Simulation summary

Calculations on a pair made of a Zn atom occupying a Ga lattice site and a Zn atom occupying a Ga lattice site in GaN (charge 0, spin 1, about Cs symmetry, nucleus: Zn with 4 N at 1.99 to 2.06 Å, part of the defect, 2.06 Å from the atom with the most spin, mean of 2 alike) with DD-PBE0 on HSE06 geometries (remark: probably depends on the cell's size; the isotropic part lacks core polarization) yield an a_iso(⁶⁷Zn) of -25.5 MHz and an axial hyperfine parameter b(⁶⁷Zn) (where A∥ = a + 2b) of 2.74 MHz. With DD-PBE0 on HSE06 geometries, we obtain for a pair made of a Li atom occupying a Zn lattice site and an Al atom occupying a Zn lattice site in GaInO4Zn (P2/m) (Ga and Zn ordered in rows, charge +1, spin 1/2, about C1 symmetry, nucleus: Zn with 4 O at 1.96 to 2.04 Å, 2.04 Å from the atom with the most spin) (remark: the isotropic part lacks core polarization) an a_iso(⁶⁷Zn) of -13.3 MHz and an axial hyperfine parameter b(⁶⁷Zn) (where A∥ = a + 2b) of -0.71 MHz. Calculations on a pair made of a Na atom occupying a Zn lattice site and a N atom occupying an O lattice site in OZn (charge -1, spin 1/2, about C3v symmetry, nucleus: Zn with 1 N at 1.93 Å and 3 O at 1.98 to 2.01 Å, 1.93 Å from the atom with the most spin, mean of 3 alike) with r2SCAN on HSE06 geometries (remark: the isotropic part lacks core polarization) yield an a_iso(⁶⁷Zn) of -30.4 MHz and an axial hyperfine parameter b(⁶⁷Zn) (where A∥ = a + 2b) of -2.59 MHz. With r2SCAN on HSE06 geometries, we obtain for a pair made of a Zn atom occupying a Sn lattice site and a N atom occupying an O lattice site in rutile O2Sn (charge -2, spin 1/2, about C2v symmetry, nucleus: Zn with 1 N at 2.06 Å and 5 O at 2.06 to 2.14 Å, part of the defect, 2.06 Å from the atom with the most spin) (remark: the isotropic part lacks core polarization) an a_iso(⁶⁷Zn) of -20.6 MHz and an axial hyperfine parameter b(⁶⁷Zn) (where A∥ = a + 2b) of -0.91 MHz. Calculations on a Zn atom occupying a Si lattice site in zinc-blende Si0.5Ge0.5 (an ordered alloy, charge 0, spin 1, about C3v symmetry, nucleus: Zn with 4 Ge at 2.37 to 2.46 Å, part of the defect, 2.46 Å from the atom with the most spin) with DD-PBE0 on HSE06 geometries (remark: probably depends on the cell's size; rough, as it's sensitive to the k-mesh; the isotropic part lacks core polarization) yield an a_iso(⁶⁷Zn) of -6.44 MHz and an axial hyperfine parameter b(⁶⁷Zn) (where A∥ = a + 2b) of -2.78 MHz. With PBEsol on HSE06 geometries, we obtain for a pair made of a Zn atom occupying an Al lattice site and an Y atom occupying an Al lattice site in alpha-Al2O3 (charge +2, spin 3/2, about C1 symmetry, nucleus: Zn with 4 O at 1.88 to 2.05 Å, part of the defect, 2.49 Å from the atom with the most spin) (remark: the ground state is unsure; the isotropic part lacks core polarization) an a_iso(⁶⁷Zn) of -6.53 MHz and an axial hyperfine parameter b(⁶⁷Zn) (where A∥ = a + 2b) of -1.43 MHz.